First-principles data

fifth transition state in the aqueous cleavage of the Si-N bond of Si(NH2)F2-N(SiH3)2 (a cluster model of silicon nitride) by H2F3⁻, 3 further explicit waters, etchant at 1 mol/L, associative path; at this point: Si-N breaks by ωB97M-V/SMD//B3LYP-D4 → Si-N Wiberg bond order (bond to the leaving group) 0.04, intrinsic atomic orbital charge on the central Si 2.04 e, intrinsic atomic orbital charge on the leaving N -1.20 e
the first transition state in the aqueous cleavage of the Si-N bond of Si(SiH3)3-NHSiH3 (a cluster model of silicon-rich nitride) by water, 3 further explicit waters, in pure water, associative path; at this point: Si-O forms and 2 H transfers by ωB97M-V/SMD//B3LYP-D4 → Si-N Wiberg bond order (bond to the leaving group) 0.72, intrinsic atomic orbital charge on the central Si 0.67 e, intrinsic atomic orbital charge on the leaving N -1.12 e, Si-O Wiberg bond order (forming bond) 0.39